HSE06 + transition-state theory with r2SCAN prefactors gives interstitial H in amorphous In-Hf-Zn oxide (In:Hf:Zn = 3:1:2) (mean over samples) (remark: a learned potential made the glass; the activation energy is too high, to judge by measurements on In-Ga-Zn oxides) an activation energy of the defect's diffusivity (charge +1, 100 to 400 °C) of 1.27 eV.
HISS + transition-state theory with r2SCAN prefactors predicts that interstitial H in amorphous In-Si-O with an In/Si atomic ratio of 14/1 (structure 2, 152 atoms per cell) (remark: a learned potential made the glass; the activation energy is too high, to judge by measurements on In-Ga-Zn oxides) has an activation energy of the defect's diffusivity (charge +1, 100 to 400 °C) of 1.17 eV and a log10 of the diffusivity's Arrhenius prefactor in cm²/s (charge +1, 100 to 400 °C) of -1.7.
HSE06 (relaxed in HSE06) + transition-state theory with r2SCAN prefactors predicts that interstitial hydrogen in amorphous SnO2 (structure 6, 156 atoms per cell) (remark: a learned potential made the glass; the activation energy is too high, to judge by measurements on In-Ga-Zn oxides) has an activation energy of the defect's diffusivity (charge +1, 100 to 400 °C) of 1.30 eV and a log10 of the diffusivity's Arrhenius prefactor in cm²/s (charge +1, 100 to 400 °C) of -1.9.
DD-PBE0 + transition-state theory with r2SCAN prefactors predicts that interstitial H in amorphous In-Ti-O with an In/Ti atomic ratio of 5/1 (structure 1, 155 atoms per cell) (remark: a learned potential made the glass; the activation energy is too high, to judge by measurements on In-Ga-Zn oxides; the highest saddle's energy is only estimated) has an activation energy of the defect's diffusivity (charge +1, 100 to 400 °C) of 1.33 eV and a log10 of the diffusivity's Arrhenius prefactor in cm²/s (charge +1, 100 to 400 °C) of -0.9.
DD-PBE0 + transition-state theory with r2SCAN prefactors predicts that interstitial H in amorphous In-Ga-O with an In/Ga atomic ratio of 2/1 (structure 3, 180 atoms per cell) (remark: a learned potential made the glass; the activation energy is too high, to judge by measurements) has an activation energy of the defect's diffusivity (charge +1, 100 to 400 °C) of 1.28 eV and a log10 of the diffusivity's Arrhenius prefactor in cm²/s (charge +1, 100 to 400 °C) of -1.4.
HISS + transition-state theory with r2SCAN prefactors predicts that O-site vacancy in 5:1 Ga:Zn amorphous oxide (cation atomic ratio) (structure 5, 174 atoms per cell) (remark: a learned potential made the glass; not checked against measurements; corrected for the glass's own relaxation) has an activation energy of the defect's diffusivity (charge +2, 100 to 400 °C) of 1.43 eV and a log10 of the diffusivity's Arrhenius prefactor in cm²/s (charge +2, 100 to 400 °C) of -2.0.
HISS + transition-state theory with r2SCAN prefactors gives an O vacancy in amorphous In-Ga-Zn oxide (In:Ga:Zn = 5:1:6) (162-atom sample no. 7) (remark: a learned potential made the glass; not checked against measurements; corrected for the glass's own relaxation) an activation energy of the defect's diffusivity (charge +2, 100 to 400 °C) of 1.67 eV and a log10 of the diffusivity's Arrhenius prefactor in cm²/s (charge +2, 100 to 400 °C) of -0.3.
HSE06 (relaxed in HSE06) + transition-state theory with r2SCAN prefactors predicts that interstitial H in amorphous In-Sn oxide (In:Sn = 9:1) (153-atom sample no. 1) (remark: a learned potential made the glass; the activation energy is too high, to judge by measurements on In-Ga-Zn oxides) has an activation energy of the defect's diffusivity (charge +1, 100 to 400 °C) of 1.31 eV and a log10 of the diffusivity's Arrhenius prefactor in cm²/s (charge +1, 100 to 400 °C) of -0.2.